[r2SCAN on HSE06 geometries] ferroelectric orthorhombic HfO2, scandium-zirconium pair (Sc_Hf–Zr_Hf), charge 0, spin 1/2, about C1 symmetry, nucleus: O with 1 Zr at 2.02 Å, 1 Hf at 2.10 Å and 1 Sc at 2.16 Å, 2.69 Å from the atom with the most spin (remark: the electron may be partly the host's own): CQ(¹⁷O) = -0.73 MHz, Voronoi spin population of the atom = 0.055 electrons
[r2SCAN on HSE06 geometries] alpha-Al2O3 [R-3c], Zn on Al's site next to a vacancy of Al, charge -2, spin 1, about C1 symmetry, nucleus: O with 3 Al at 1.82 to 2.01 Å and 1 Zn at 2.15 Å, 4.92 Å from the atom with the most spin: CQ(¹⁷O) = 2.34 MHz, Voronoi spin population of the atom = 0.126 electrons
[r2SCAN on HSE06 geometries] hafnon (HfO4Si), boron-silicon pair (B_Si–Si_Hf), charge -2, spin 1/2, about Cs symmetry, nucleus: O with 1 Si at 1.63 Å and 2 Hf at 2.08 to 2.34 Å, 4.71 Å from the atom with the most spin: CQ(¹⁷O) = -2.71 MHz, Voronoi spin population of the atom = 0.007 electrons
[r2SCAN on HSE06 geometries] baddeleyite (O2Zr), zirconium-site rhodium, charge 0, spin 1/2, about C1 symmetry, nucleus: O with 1 Rh at 1.96 Å and 2 Zr at 2.07 to 2.10 Å, 1.96 Å from the atom with the most spin: CQ(¹⁷O) = -6.23 MHz, Voronoi spin population of the atom = -0.018 electrons
[PBEsol on HSE06 geometries] ordered Hf0.5Zr0.5O2 [Pc], gallium-nitrogen pair (Ga_Hf–N_O), polar orthorhombic phase, Hf and Zr in alternate (001) planes, charge -1, spin 1/2, on the O site with 2 Hf and 1 Zr at a mean 2.11 Å, about C1 symmetry, nucleus: O with 1 Hf at 2.00 Å, 1 Ga at 2.10 Å and 1 Zr at 2.11 Å, 2.7 Å from the atom with the most spin (remark: this charge is never the stable one; the sign means little, as η is near 1): CQ(¹⁷O) = -1.71 MHz